DFT results

Ta (Im-3m), under a constant hydrostatic pressure of 8 GPa, in tension along [111], other stresses relaxed, stress and strain counted from the hydrostatic state | r2SCAN | distance between the Ta-Ta neighbours that the load stretches most (at 0% tensile strain): 2.825 Å | distance between the Ta-Ta neighbours that the load stretches most (at 1% tensile strain): 2.853 Å | distance between the Ta-Ta neighbours that the load stretches most (at 2.5% tensile strain): 2.896 Å | distance between the Ta-Ta neighbours that the load stretches most (at 5% tensile strain): 2.966 Å | distance between the Ta-Ta neighbours that the load stretches most (at 7.5% tensile strain): 3.037 Å | distance between the Ta-Ta neighbours that the load stretches most (at 8.8% tensile strain): 3.072 Å
reaction 1/2 [RhCl(PF3)2]2(g) + 1/10 Si2H6(g) → Rh(s) + 2 PF3(g) + 1/5 SiCl2(g) + 3/5 HCl(g) | rev-vdW-DF2 (remark: this method missed its lab check, putting depositions too far uphill) | electronic reaction energy: 1.00 eV | reaction free energy with each gas at 1 bar (200 °C): -0.81 eV | reaction free energy with each gas at 1 bar (300 °C): -1.15 eV | reaction free energy with each gas at 1 bar (400 °C): -1.49 eV
orthorhombic antipolar Hf0.5Zr0.5O2 (space group No. 61, Pbca) containing lutetium on 6.25% of its cation sites and charge-balancing oxygen vacancies on 1.56% of its O sites, σ = 0, single SQS configuration, Hf15Zr15Lu2O63 | LDA (remark: not checked against measurements) | shortest edge of the pseudocubic cell: 4.979 Å | middle edge of the pseudocubic cell: 5.039 Å | longest edge of the pseudocubic cell: 5.199 Å
SrNiGe2 (Cmcm), r2SCAN structure, axes c < a < b | r2SCAN + Boltzmann transport with a constant mean free path (remark: this method missed its lab check; a component's sign depends on the scattering that is assumed; so anisotropic that a polycrystal's value can lie far from the mean) | ordinary weak-field Hall coefficient at 295 K (negative if electron-like) (field along a): 2.46 ×10⁻¹⁰ m³/C | ordinary weak-field Hall coefficient at 295 K (negative if electron-like) (field along b): -0.389 ×10⁻¹⁰ m³/C | ordinary weak-field Hall coefficient at 295 K (negative if electron-like) (field along c): 0.690 ×10⁻¹⁰ m³/C | ordinary weak-field Hall coefficient at 295 K (negative if electron-like) (averaged over directions): 0.920 ×10⁻¹⁰ m³/C
interstitial N2 molecule in a-GaZnO with Ga:Zn = 1:5, Fermi level at the bottom of the conduction band, with N2 gas as the reference state | r2SCAN (remark: a learned potential made the glass; not checked against measurements; without dispersion) | standard deviation over sites beside voids of the formation energy (charge 0): 0.40 eV
conversion of H2O2 and Si(OH)3(NHSiH3) to SiH3(NH2) and Si(OH)3(OOH) in an aqueous medium, 1 mol dm⁻³ in pure water, undissociated forms, no explicit solvent | PBE0-D3(BJ)/SMD//B3LYP-D4 (remark: checked against only a few measurements) | Gibbs energy of reaction at 25 °C: -10.0 kJ/mol
reactant complex of the gas-phase protolysis MoOCl4 + CH3CH(CH3)OH → MoO(CH3CH(CH3)O)Cl3 + HCl, calculated as a singlet | ωB97X-D3(BJ) | H-Cl distance (bond that the reaction forms): 2.77 Å | H-Cl Mayer bond order (bond that the reaction forms): 0.00
O–Cs pair (neutral atoms, isolated), lowest state identified, negative values mean the cesium end is negative | scalar-relativistic r2SCAN | dipole moment (1.8 Å apart): 4.19 D | dipole moment (2 Å apart): 5.45 D
gas-phase reaction ZrCl3(StBu) → ZrCl3(SH) + Me2C=CH2 | PBE0-D3(BJ) | magnitude of the transition state's imaginary frequency: 482 cm-1 | C-H distance in the transition state (breaking bond): 1.157 Å | S-C distance in the transition state (breaking bond): 3.107 Å | S-H distance in the transition state (forming bond): 2.181 Å
hydroxylated m-ZrO2(-111) surface (4.5 bridging OH/nm²), reaction MoCl5 → MoCl4* + Cl* at a full inhibitor layer of acetic acid (bound by AcOH + OH* → C2H3O2* + H2O; 4.5 per nm²), 10 Pa gas pressure, 1.33 nm² cell | transition-state theory on rev-vdW-DF2//r2SCAN+rVV10 (remark: not checked against measurements; a higher saddle may lie on the way; an unconfirmed saddle; other bonds change too; with estimated vibrations) | Arrhenius activation energy of the reaction from the adsorbed state (400 °C): 1.04 eV | log10 of the rate constant of the reaction from the adsorbed state in s⁻¹ (400 °C): 2.8 | log10 of the forward rate per site in s⁻¹, ignoring the reverse reaction (400 °C): -6.1
Ca–Mn pair (neutral atoms, isolated), lowest state found, referenced to the free atoms | scalar-relativistic LDA (remark: not checked against measurements) | interaction energy (1.8 Å apart): 0.297 eV | interaction energy (2 Å apart): -0.201 eV | interaction energy (2.2 Å apart): -0.324 eV | interaction energy (2.4 Å apart): -0.258 eV | interaction energy (2.6 Å apart): -0.494 eV | interaction energy (2.8 Å apart): -0.542 eV
Si(100)-(2×1) with two H atoms per dimer, one at each end, surface Si atom (bonded to 3 Si, and to Si of the adsorbate; 0.1 Å above the adsorbate-free surface's top heavy atom) beside the adsorbed product of the step Si-H* + SiH(NMe2)3 → Si-SiH(NMe2)2* + HNMe2, adsorbate coverage of 0.85 per nm² | r2SCAN on r2SCAN+rVV10 geometries (remark: the product may have lower forms) | Bader charge of Si (ground state): 0.02 e | Bader charge of Si (with the core hole, counting its charge): -1.48 e
[Ge(OH)6]²⁻ + H2O2 ⇌ [Ge(HO2)(OH)5]²⁻ + H2O in water, ligand, in any protonation state: peroxide | PBE0-D3(BJ)/SMD//B3LYP-D4 with 12 explicit outer waters (remark: not checked against measurements, and ωB97M-V/SMD's mean absolute error on binding constants is 1.8 log units) | log10 of the equilibrium constant at 25 °C: 3.5
free-standing rutile (P42/mnm) TiO2(110) slab with 2 cation layers, nothing adsorbed on either face | LDA on r2SCAN+rVV10 geometries (remark: not checked against measurements) | surface energy (mean of both faces): 0.7 J/m² | magnitude of the difference between its faces' vacuum levels: 0.00 eV
hydrolytic silicon–silicon bond rupture facilitated by ethane-1,2-diamine in a Si(SiH3)F2-SiH3 cluster representing silicon in aqueous medium, plus 3 explicit H2O, etchant conc. 1 M, proceeding associatively | PBE0-D3(BJ)/SMD//B3LYP-D4 (remark: this method missed its lab check; the change with temperature is unreliable) | log10 of the Eyring rate per bond in s⁻¹ (80 °C, 1 mol/L of etchant): 7.5
N at the coincidence interface of Mo(110) with N-terminated TiN(111), one solute atom per 0.98 nm², matched at 14:13 surface cells, rotated by 0.8°, TiN strained by 0.2% and -2.7% | PBEsol (remark: the same calculation in r2SCAN missed its lab check; an idealized interface, with no sites tried inside the TiN; the fracture surfaces are metastable) | Rice-Wang change in the work of separation per solute atom (negative if embrittling) (solute on the Mo fracture surface): -0.98 eV